Formula, Case, Method, Remark, Result
dissociation of adsorbed RuO2 into adsorbed RuO and O on CO-precovered Ru(0001) (3.9 CO per nm²), periodic surface cell of 1.02 square nanometres, RPBE//rev-vdW-DF2, this method puts whole depositions too far uphill, reaction energy (each species adsorbed separately) -0.18 eV
CH2C(CH)N* → CH2C(C)N* + H* on the Si-terminated (10-11) surface of hexagonal MoSi2, -, optB88-vdW//rev-vdW-DF2, not checked against measurements, reaction energy (each species adsorbed separately) 0.28 eV
the reaction CH2CH* + O* → CH2C* + OH* on Mo(110), -, rev-vdW-DF2, not checked against measurements, reaction energy (each species adsorbed separately) 0.90 eV
clean TiN(100), "reaction CF3COOH → O2CCF3* + H* (with the H going to the surface's N), 1.16 nm² periodic slab model", optB88-vdW//r2SCAN+rVV10, not checked against measurements, reaction energy (from the separated reactants to the adsorbed products) -1.92 eV
bare W(110) surface, "reaction HfCl4 → HfCl3* + Cl* at a full inhibitor layer of ethanol (bound by EtOH → C2H5O* + ½ H2; 6.7 per nm²), 1.48 nm² periodic slab model", optB88-vdW//r2SCAN+rVV10, "not checked against measurements; a product has no bond to the surface, and might desorb; includes a rearrangement of the surface; the inhibitors move aside, over an unknown barrier", reaction energy (from the separated reactants to the adsorbed products) -1.23 eV
the reaction CH3C(O)N* → CH3CN* + O* on Cu(111), -, r2SCAN+rVV10//rev-vdW-DF2, not checked against measurements, reaction energy (each species adsorbed separately) 0.88 eV
methylated amorphous SiO2 with 2.8 Si-CH3/nm² and 1.4 OH/nm² (model of SiOCH), "reaction O-H* + Hf(NMe2)4 → O-Hf(NMe2)3* + HNMe2 (Hf(NMe2)4 = tetrakis(dimethylamido)hafnium), 1.45 nm² periodic slab model", optB88-vdW//r2SCAN+rVV10, not checked against measurements; one patch of a glass that a learned potential made; the slab may have a lower form, reaction energy (from the separated reactants to the adsorbed products) -2.61 eV; reaction energy (from the separated reactants to the separated products) -1.76 eV; desorption energy of the gaseous product 0.85 eV
H-covered Si(001)-2×1, "reaction SiH2(g) + H* → SiH3* (insertion in a surface bond) at a surface Ge atom next to Si, 2.36 nm² cell", rev-vdW-DF2//r2SCAN+rVV10, not checked against measurements; a structure isn't fully relaxed, reaction energy (from the separated reactants to the product) -2.87 eV
elementary step MoO2(NH)Br* + H* → MoO2(NH)* + HBr* on β-Mo2N(001) with mixed Mo/N termination, -, optB88-vdW//rev-vdW-DF2, this method puts whole depositions too far uphill; the program warned about an electronic state, reaction energy (each species adsorbed separately) 2.09 eV
surface reaction SiCl3N(C(CH3)(NCH3))(CH3)(ads) → SiCl2N(C(CH3)(NCH3))(CH3)(ads) + Cl(ads) on CoSi(100) (Co/Si termination), -, optB88-vdW//rev-vdW-DF2, "not checked against measurements; a lower, chelated state may have been missed", reaction energy (each species adsorbed separately) -1.69 eV
RhCl(CO) dissociation into RhCl and CO on the Si-terminated (011) surface of MnP-type RhSi (lattice axes b < a < c), -, optB88-vdW//rev-vdW-DF2, this method puts whole depositions too far uphill, reaction energy (each species adsorbed separately) 0.59 eV
a-HfO2 (6.7 OH/nm²), "reaction O-H* + HfCl4 → O-HfCl3* + HCl at a full inhibitor layer of butylamine (bound by BuNH2 + OH* → C4H10N* + H2O; 4.2 per nm²), less one molecule per cell,, 1.19 nm² periodic slab model", rev-vdW-DF2//r2SCAN+rVV10, not checked against measurements; one patch of a glass that a learned potential made, reaction energy (from the separated reactants to the adsorbed products) -0.74 eV
bare C54 TiSi2(001) surface, "reaction Ru(tmm)(CO)3 → Ru(tmm)(CO)2* + CO* (Ru(tmm)(CO)3 = tricarbonyl(trimethylenemethane)ruthenium) at a full inhibitor layer of butylphosphonic acid (bound by BuPO3H2 → PC4H10O3* + H*; 3.8 per nm²), less one molecule per cell,, 1.57 nm² periodic slab model", r2SCAN+rVV10, "not checked against measurements; a surface atom is drawn up, over an unknown barrier; the slab has a lower form", reaction energy (from the separated reactants to the adsorbed products) 0.05 eV
"amorphous Ta2O5 with 4.7 OH per nm², carrying the product of O-H* + MoF6 → O-MoF5* + HF", "reaction MoF5* + H2 → MoHF4* + HF, 1.27 nm² cell", rev-vdW-DF2//r2SCAN+rVV10, not checked against measurements; one patch of a glass that a learned potential made; the precursor's own reaction is doubtful; the slab has a lower form, reaction energy (from the separated reactants to the separated products) 1.18 eV
C2* → 2 C* on the Ir(211) surface, -, RPBE//rev-vdW-DF2, not checked against measurements, reaction energy (each species adsorbed separately) 0.00 eV
reaction AlI* → Al* + I* on Al-terminated γ-TiAl(110), -, rev-vdW-DF2, this method puts whole depositions too far uphill, reaction energy (each species adsorbed separately) 0.74 eV
the reaction Ni(CH3C(O)CHC(CH2)O)(acac)* → Ni(acac)* + CH3C(O)CHC(CH2)O* on Si-terminated NiSi2(111), acac: acetylacetonate, optB88-vdW//rev-vdW-DF2, this method puts whole depositions too far uphill, reaction energy (each species adsorbed separately) -0.63 eV
reaction Ni(acac)* → Ni* + acac* on Ni/Si-terminated NiSi(111), acac: acetylacetonate, r2SCAN+rVV10//rev-vdW-DF2, this method puts whole depositions too far uphill, reaction energy (each species adsorbed separately) -0.41 eV
H-covered Si(001)-2×1, "reaction H* + H* → H2(g) (recombinative desorption) at neighbouring atoms of two dimers in one row (Si-H and Si-H), 2.36 nm² cell", r2SCAN+rVV10, not checked against measurements, "reaction energy (to the separated products) 2.31 eV; reaction energy (to the adsorbed products, before desorption) 2.27 eV; desorption energy of the gaseous product 0.04 eV"
reaction Rh(EtCp)(chd)* + O* → Rh(cyclo[C(CHCH3)CHCHCHCH])(chd)* + OH* on Rh(211), "chd: 1,3-cyclohexadiene", RPBE//rev-vdW-DF2, this method puts whole depositions too far uphill, reaction energy (each species adsorbed separately) -1.38 eV
reaction Ir(acac)(CO)* → Ir(acac)* + CO* on Al/Ir-terminated IrAl(110), acac: acetylacetonate, r2SCAN+rVV10//rev-vdW-DF2, this method puts whole depositions too far uphill, reaction energy (each species adsorbed separately) 0.10 eV
amorphous Si3N4 with 4.3 NH2 and 4.3 NH per nm², "reaction N-H* + Ti(NMe2)4 → N-Ti(NMe2)3* + HNMe2 (Ti(NMe2)4 = tetrakis(dimethylamido)titanium), 1.16 nm² cell", HSE06-D3(BJ)//r2SCAN+rVV10, not checked against measurements; its edge-sharing tetrahedra may be unusually reactive; one patch of a glass that a learned potential made; the slab has a lower form, reaction energy (from the separated reactants to the adsorbed products) -0.94 eV; reaction energy (from the separated reactants to the separated products) -0.83 eV; desorption energy of the gaseous product 0.11 eV
elementary step SiH2Cl2* + * → SiHCl2* + H* on CoSi2(111) with Si termination, -, optB88-vdW//rev-vdW-DF2, not checked against measurements, reaction energy (each species adsorbed separately) -0.88 eV
elementary step CH3CH2CH2C* + * → CH3CH2CHC* + H* on Mo3Si(110) with Si termination, -, optB88-vdW//rev-vdW-DF2, not checked against measurements, reaction energy (each species adsorbed separately) 0.24 eV
reaction Ni(dmap)2* → Ni(dmap)* + dmap* on Ni(111), dmap: 1-dimethylamino-2-propoxide, optB88-vdW//rev-vdW-DF2, this method puts whole depositions too far uphill, reaction energy (each species adsorbed separately) -0.40 eV
reaction Ru(tmm)(CO)2* → Ru(tmm)(CO)* + CO* on Al-terminated RuAl(100), tmm: trimethylenemethane, optB88-vdW//rev-vdW-DF2, this method puts whole depositions too far uphill; a bond is so stretched that an adsorbate may be little more than its pieces, reaction energy (each species adsorbed separately) 1.14 eV
"SiN:H (Si-rich, amorphous, H content 13 at.%, model Si52N56H16)", "reaction Si-N + NH3 → Si-NH2 + H-N of one molecule with one Si-N bond, minimum from a search over such bonds", r2SCAN on r2SCAN+rVV10 geometries, the same calculation in r2SCAN+rVV10 missed its lab check on reaction energies; the glass is a bond-switching model, "reaction energy (from the free gas and the empty glass, negative if favourable) -0.54 eV"
amorphous Zn2SiO4, "reaction Si-O + H2O → Si-OH + H-O of one molecule with one Si-O bond, at one 1.62 Å bond picked as typical, with the attacked Si bonded to 4 O, and the leaving O to 1 Si and 2 Zn at angles of 120° and 141° to the bond", rev-vdW-DF2 on r2SCAN+rVV10 geometries, the same calculation in r2SCAN+rVV10 missed its lab check on reaction energies; a learned potential made the glass; other bonds change too; the search is unsure in glasses with a metal; the attacked bond doesn't fully break, "reaction energy (from the free gas and the empty glass, negative if favourable) 0.58 eV"
reaction of AlI* with H* forming Al* and HI* on Al/Sc-terminated Al3Sc(111), -, r2SCAN+rVV10//rev-vdW-DF2, this method puts whole depositions too far uphill, reaction energy (each species adsorbed separately) 1.80 eV
"Cl-terminated Ge(100)-(2×1), one Cl per dimer atom", "etch step (*Ge)GeCl3 + Cl2(g) → *GeCl + GeCl4(g) (Cl2 breaking the last Ge-Ge back bond; once the site has reacted with 2 Cl2), in-plane supercell area: 1.28 nm2", r2SCAN+rVV10, not checked against measurements; includes the strain of a crowded layer, reaction energy (from the separated reactants to the separated products) -3.10 eV
NiAl(110) with 6.5 Cl per nm² on its terrace, "etch step *NiCl + *Cl → NiCl2(g) (the Ni is an adatom, and takes Cl from the terrace), 0.92 nm² cell", RPBE//r2SCAN+rVV10, not checked against measurements; the open-shell product is less sure, reaction energy (to the separated products) 1.48 eV
I loss from SiIN(C(CH3)(NCH(CH3)2))(CH(CH3)2)* to give SiN(C(CH3)(NCH(CH3)2))(CH(CH3)2)* and I* on Ni-terminated δ-Ni2Si(100) (cell with b < a < c), -, r2SCAN+rVV10//rev-vdW-DF2, not checked against measurements; the surface itself rearranges, reaction energy (each species adsorbed separately) -0.72 eV